Computed values

| crystal | symmetry | system | theory | result | lab value |
|---|---|---|---|---|---|
| orthorhombic C2Hf3N6Nb5 | Amm2, #38 | - | PBE | calculated energy band gap 0.0 eV | - |
| YSc3In3N7 | R3m | O substituting for N (site 7 of 7), 4.76% O | PBEsol | unit-cell parameter a 3.268 Å; unit-cell parameter c 55.41 Å; doped-site bond distance d_avg, averaged over the 6 nearest neighbours 2.385 Å; change in average atomic volume -0.096 % | - |
| monoclinic GeO4Si | Cc, #9 | (010) surface, 4.4 Å thick | PBE | average nearest-neighbor distance 1.661 Å; height difference between the highest and lowest nuclei in the film 2.338 Å; separation of the closest pair of atoms 1.611 Å | - |
| tetragonal CdMoO6Te | P-421m, #113 | atomically thin sheet, 1-layer slab | PBE0@PBE | calculated lowest direct band-gap energy E_dir 5.593 eV | bulk CdMoO6Te (tetragonal, P-421m): band gap 3.59 eV |